DFT results

[r²SCAN+rVV10 + harmonic transition-state theory on rescaled rev-vdW-DF2 geometries and vibrations] F penetration into stepped Ir(211), 9.6 at./nm² of adsorbed F (7 per simulation cell), weakest-bound atom migrating from the shallower (≤ 2.15 Å) to the deeper (2.15–4.3 Å) subsurface region, most stable site in each, others as surface spectators (remark: not checked against measurements; metastable, as a structure with a displaced host atom lies over 1 eV lower; a lower minimum on the outer side makes the barrier from there higher; the saddle leads to a state with a displaced host atom): lg(k/s⁻¹) at 200 °C = 2.0, lg(k/s⁻¹) at 300 °C = 4.0, lg(k/s⁻¹) at 400 °C = 5.3
[RPBE + harmonic transition-state theory on rescaled rev-vdW-DF2 geometries and vibrations] outward diffusion of O at the Pd(111) surface, the most weakly bound atom of an adsorbed layer of 5.0 O atoms/nm² (3 per cell), with the others left on the surface, from its most stable site up to 2.15 Å deep to that on the surface (remark: not checked against measurements): lg(k/s⁻¹) at 200 °C = 12.3, lg(k/s⁻¹) at 300 °C = 12.4, lg(k/s⁻¹) at 400 °C = 12.5
[RPBE + harmonic transition-state theory on rescaled rev-vdW-DF2 geometries and vibrations] inward diffusion of P at the Nb(110) surface, 1.6 P atoms/nm², from its most stable site on the surface to that 2.15 to 4.3 Å deep (remark: not checked against measurements): lg(k/s⁻¹) at 200 °C = -24.4, lg(k/s⁻¹) at 300 °C = -18.0, lg(k/s⁻¹) at 400 °C = -13.5
[rev-vdW-DF2 + harmonic transition-state theory] inward N transport at the C54-TiSi₂(131) surface terminated by both Si and Ti, axes a < b < c, the most weakly bound atom of an adsorbed layer of 5.4 N atoms/nm² (4 per cell), with the others left on the surface, from its most stable site on the surface to that up to 2.15 Å deep (remark: not checked against measurements; a lower route may have been missed): lg(k/s⁻¹) at 200 °C = 2.6, lg(k/s⁻¹) at 300 °C = 4.4, lg(k/s⁻¹) at 400 °C = 5.7